Computed values

r2SCAN with a full core hole predicts that an O atom (neighbours Ga at 1.84 Å (which has 4 O), Ga at 1.97 Å (5 O), In at 2.15 Å (6 O)) in amorphous InGaZnO4 (cooled at 3 K/ps) (defect-free, quenched sample 8, 1 eV broadening, energy scale calibrated to ZnO's measured peak) (remark: not checked against measurements; a learned potential made the glass) has a peak absorption cross section at the oxygen K edge (1st peak out of 4) of 0.99 Mb, an O K-edge XAS peak cross-section (peak 2 of 4) of 0.80 Mb, an absolute height of the 3rd of 4 oxygen K-edge absorption peaks of 0.80 Mb and a cross section at the 4th of 4 maxima in the O K-edge XANES of 0.44 Mb.
r2SCAN with a full core hole gives an O atom (neighbours Ga at 1.85 Å (which has 4 O), Zn at 1.92 Å (4 O), Zn at 2.02 Å (4 O)) in amorphous gallium-zinc oxide (1:1 Ga:Zn) (pristine structure from quench run 5, 1 eV line broadening, absolute energy scale set by the measured peak of ZnO) (remark: not checked against measurements; a learned potential made the glass) a peak absorption cross section at the oxygen K edge (1st peak out of 4) of 0.86 Mb, an O K-edge XAS peak cross-section (peak 2 of 4) of 1.13 Mb, an absolute height of the 3rd of 4 oxygen K-edge absorption peaks of 0.37 Mb and a cross section at the 4th of 4 maxima in the O K-edge XANES of 0.37 Mb.